crystal; case; theory; result
cassiterite (SnO2); (Nb_{Sn} + Zn_{Sn}) complex, charge 0, spin 1/2, about Cs symmetry, nucleus: Zn with 5 O at 2.00 to 2.27 Å, part of the defect, 2.27 Å from the atom with the most spin; HSE06; "⁶⁷Zn electric quadrupole coupling e²qQ/h 19.8 MHz; asymmetry parameter η 0.51; local spin population from Voronoi analysis -0.004 electrons; s contribution to the site's PAW-sphere spin magnetisation -0.001 electrons; Np↑ − Np↓ in the atom's PAW sphere -0.002 electrons"
ZnO; Mn_{Zn}, charge 0, spin 5/2, about C3v symmetry, nucleus: Zn with 4 O at 1.97 to 1.98 Å, 3.23 Å from the atom with the most spin, mean of 9 alike; HSE06; "⁶⁷Zn electric quadrupole coupling e²qQ/h 2.08 MHz; asymmetry parameter η 0.50; local spin population from Voronoi analysis 0.004 electrons; s contribution to the site's PAW-sphere spin magnetisation 0.001 electrons; Np↑ − Np↓ in the atom's PAW sphere 0.001 electrons; integrated d spin density inside the atomic PAW sphere 0.002 electrons"